Calculated properties

We ran r²SCAN+rVV10 on C₂₂H₂₆N₄O₄ (P1̄) and found that its m*h (20° off [110]) is 3.3 m0, its m*h (14° off [11̄0]) is 8.3 m0 and its hole effective mass mh* normal to the (001) plane is 34 m0.